HSE06 gives the (110) surface plane of MgZrNi2Bi2 (I-42d, no. 122) (4.4 Å slab) an electron affinity of 3.38 eV.
HLE17 gives the (100) surface plane of Ag3PSe4 (Pmn21, no. 31) (11.8 Å slab) an electron affinity of 5.24 eV.
HSE06 gives Se on the Te site (Se_Te) in a sheet of germanium telluride (25% Se-doped) (remark: doubtful) an electron affinity of 3.44 eV.
HSE06 predicts that the (11-20) surface of HfZr2SiC4 (P3m1) (5.2 Å film) has an electron affinity of 2.62 eV.
PBEsol gives the (110) surface plane of hafnium oxide (C2/m, no. 12) (8.9 Å slab) an electron affinity of 2.65 eV. Measurements on HfO2 (phase not stated) find an electron affinity of 2.7 eV.
optB86b-vdW predicts that a sheet of GeBi2S4 (R-3m) (2 layers) has an electron affinity of 5.27 eV.
PBEsol predicts that the (100) surface plane of Ba2ThAg2Se5 (C2/m, no. 12) (12.7 Å slab) has an electron affinity of 3.35 eV.
PBEsol gives the (100) surface plane of Cs2PbF2Cl2 (I4/mmm, no. 139) (12.2 Å slab) an electron affinity of 1.61 eV.
PBEsol gives the (11-20) surface plane of ordered K2.5Li0.5Sb (R-3m, no. 166) (11.9 Å slab) an electron affinity of 2.44 eV.
LDA predicts that a sheet of Li2TeI6 has an electron affinity of 4.48 eV.
HSE06 predicts that the (001) surface plane of TeSe (P212121, no. 19) (16.8 Å slab) (remark: doubtful: this k-mesh is coarse for a metal) has an electron affinity of 3.99 eV.
HSE06 gives the (001) surface plane of LiBaGaP2 (C2/m, no. 12) (8.3 Å slab) an electron affinity of 2.00 eV.
PBEsol gives the (10-10) surface plane of ScAgSe2 (P-3m1, no. 164) (10.0 Å slab) an electron affinity of 4.65 eV.
WC predicts that the (010) surface plane of ScAsTe (Pnma, no. 62) (7.8 Å slab) has an electron affinity of 4.30 eV.
HSE06 gives the (11-20) surface of KTlAu2Te2 (P-3m1) (4.7 Å film) an electron affinity of 3.35 eV.
r2SCAN+D4 gives the (110) surface plane of chalcopyrite ZnSiSb2 (10.7 Å slab) an electron affinity of 4.51 eV.
vdW-DF2 gives the (100) surface of In4GaP4As (I-4m2) (8.2 Å film) an electron affinity of 4.42 eV.
HSE06 gives the (100) surface plane of LuSeO3F (P21/m, no. 11) (8.5 Å slab) an electron affinity of 2.59 eV.
HSE06 gives the (010) surface plane of rhodium(III) oxide (Pbcn, no. 60) (7.7 Å slab) an electron affinity of 5.29 eV.
HSE06+D3 gives a sheet of Sn2Ge2S3Se5 (Pm) (2 layers) (remark: doubtful) an electron affinity of 5.54 eV.
LDA predicts that the (100) surface plane of tetragonal double perovskite strontium zinc tungstate (8.3 Å slab) has an electron affinity of 3.06 eV.
LDA predicts that the (10-10) surface plane of β-sodium azide (10.5 Å slab) has an electron affinity of 2.20 eV.
vdW-DF3-opt2 gives the (100) surface plane of ordered InP0.5Sb0.5 (C2, no. 5) (17.5 Å slab) an electron affinity of 4.43 eV.
r²SCAN gives the (100) surface of AgZnVO4 (I-4) (5.1 Å film) an electron affinity of 4.33 eV.
HSE06 predicts that a sheet of ordered MoS0.5Te1.5 (C2/m, no. 12) (N = 2 layers) has an electron affinity of 3.59 eV.
r²SCAN predicts that the (110) surface of half-Heusler LiZnAs (F-43m) (12.5 Å film) has an electron affinity of 2.83 eV.
rev-vdW-DF2 gives a sheet of titanium dichloride (Fmm2, no. 42) (N = 4 layers) an electron affinity of 3.64 eV.
PBEsol predicts that the (10-10) surface plane of Cs3F2Cl (P-3m1, no. 164) (7.6 Å slab) has an electron affinity of 1.24 eV.
HSE06 predicts that the (010) surface of LaYO4 (Cm) (5.9 Å film) has an electron affinity of 0.92 eV.
PBEsol predicts that the (010) surface plane of K2CuNbSe4 (Fddd, no. 70) (6.7 Å slab) has an electron affinity of 2.91 eV.
r²SCAN gives the (101) surface plane of LuAgTe2 (P-421m, no. 113) (7.7 Å slab) an electron affinity of 3.80 eV.
HSE06 gives the (101) surface of anatase TiO2 (I41/amd) (14.0 Å film) an electron affinity of 4.49 eV. Experimentally, TiO2 (anatase, I41/amd) has an electron affinity of 4.2 eV.